{"compound": "NaAgPo", "space_group": "P4/nmm", "method": "PET-MAD-S 1.6 (machine-learned potential)", "G_VRH [GPa]": 10.47, "aggregate Young's modulus Y (VRH) [GPa]": 27.78, "elastic constant C11 [GPa]": 53.15, "elastic constant C12 [GPa]": 9.65, "elastic constant C13 [GPa]": 19.50, "elastic constant C33 [GPa]": 36.86}
{"compound": "Ba2 Bi1 La1 O6", "space_group": "R-3", "method": "MACE-MPA-0 (machine-learned potential)", "remark": "doubtful: the cell is unstable against strain in DFT", "G_VRH [GPa]": 39.35, "aggregate Young's modulus Y (VRH) [GPa]": 104.8, "elastic constant C11 [GPa]": 170.3, "elastic constant C12 [GPa]": 88.15, "elastic constant C13 [GPa]": 69.59, "elastic constant C33 [GPa]": 144.2}
{"compound": "Ru3 Si1 Zr2", "space_group": "P-3m1", "method": "PET-OMAD-S (machine-learned potential)", "G_VRH [GPa]": 98.29, "aggregate Young's modulus Y (VRH) [GPa]": 255.2, "highest zone-center phonon frequency of the computed cell [cm-1]": 251.7, "RuSi–RuZr mixing energy (Pm-3m endmembers as reference) [meV per atom]": -11.06, "Poisson's ratio (Hill)": 0.298, "longitudinal sound speed in the polycrystalline material [km/s]": 6.062}
{"compound": "Co4HfTiSi4", "space_group": "Cmmm", "method": "MACE-MPA-0 (machine-learned potential)", "G_VRH [GPa]": 92.03, "aggregate Young's modulus Y (VRH) [GPa]": 236.4, "Poisson's ratio (Hill)": 0.284, "longitudinal sound speed in the polycrystalline material [km/s]": 6.517, "polycrystalline shear wave velocity [km/s]": 3.579, "θD^el [K]": 501.6}
{"compound": "Ag2 Cd1 Se2 Si1 Te2", "space_group": "C2", "method": "SevenNet-0+D3(BJ) (machine-learned potential)", "G_VRH [GPa]": 6.07, "aggregate Young's modulus Y (VRH) [GPa]": 17.22, "Poisson's ratio (Hill)": 0.418, "longitudinal sound speed in the polycrystalline material [km/s]": 2.731, "polycrystalline shear wave velocity [km/s]": 1.024, "θD^el [K]": 114.5}
{"compound": "Au1 N1 Ni2 Zn1", "space_group": "P4/mmm", "method": "PET-OMat-S (machine-learned potential)", "G_VRH [GPa]": 50.77, "aggregate Young's modulus Y (VRH) [GPa]": 138.1, "elastic constant C11 [GPa]": 269.8, "elastic constant C12 [GPa]": 146.8, "elastic constant C13 [GPa]": 112.1, "elastic constant C33 [GPa]": 218.0}
{"compound": "Lu1 N1 O1 Zn1", "space_group": "Pmma", "method": "SevenNet-l3i5 (machine-learned potential)", "G_VRH [GPa]": 37.28, "aggregate Young's modulus Y (VRH) [GPa]": 101.6, "Poisson's ratio (Hill)": 0.363, "longitudinal sound speed in the polycrystalline material [km/s]": 4.590, "polycrystalline shear wave velocity [km/s]": 2.131, "θD^el [K]": 298.8}
{"compound": "Ca1 Cl3 N3 Sr3 Zn2", "space_group": "Cm", "method": "PET-MAD-S 1.6+D3(BJ) (machine-learned potential)", "G_VRH [GPa]": 30.08, "aggregate Young's modulus Y (VRH) [GPa]": 75.57, "highest zone-center phonon frequency of the computed cell [cm-1]": 460.8, "SrCaNCl–SrZnNCl mixing energy (R3m endmembers as reference) [meV per atom]": -47.60, "Poisson's ratio (Hill)": 0.256, "longitudinal sound speed in the polycrystalline material [km/s]": 4.679}
{"compound": "Ba2Al4Si3As", "space_group": "P-4m2", "method": "PET-MAD-S 1.6 (machine-learned potential)", "G_VRH [GPa]": 21.65, "aggregate Young's modulus Y (VRH) [GPa]": 57.98, "elastic constant C11 [GPa]": 88.31, "elastic constant C12 [GPa]": 49.92, "elastic constant C13 [GPa]": 39.91, "elastic constant C33 [GPa]": 105.1}
{"compound": "Ba2 C1 F2 N2", "space_group": "P-3m1", "method": "PBEsol", "G_VRH [GPa]": 10.76, "aggregate Young's modulus Y (VRH) [GPa]": 30.34, "elastic constant C11 [GPa]": 83.11, "elastic constant C12 [GPa]": 40.11, "elastic constant C13 [GPa]": 42.97}
{"compound": "Sc2MnAgC", "space_group": "P4/mmm", "method": "MACE-MPA-0 (machine-learned potential)", "G_VRH [GPa]": 47.18, "aggregate Young's modulus Y (VRH) [GPa]": 116.8, "Poisson's ratio (Hill)": 0.238, "longitudinal sound speed in the polycrystalline material [km/s]": 4.970, "polycrystalline shear wave velocity [km/s]": 2.913, "θD^el [K]": 383.1}
{"compound": "Al1 Cu2 Sr2", "space_group": "Immm", "method": "MACE-MPA-0 (machine-learned potential)", "G_VRH [GPa]": 19.30, "aggregate Young's modulus Y (VRH) [GPa]": 47.99, "Poisson's ratio (Hill)": 0.243, "longitudinal sound speed in the polycrystalline material [km/s]": 3.667, "polycrystalline shear wave velocity [km/s]": 2.136, "θD^el [K]": 238.6}